Simulation summary

| Formula | Symmetry | Theory | Calculated smallest valence-to-conduction band separation at the same k-point [eV] |
|---|---|---|---|
| Ga2Ge2O7 | P21/c | HSE | 4.52 |
| wolframite-type ScTaO4 | P2/c | r2SCAN+rVV10 | 4.67 |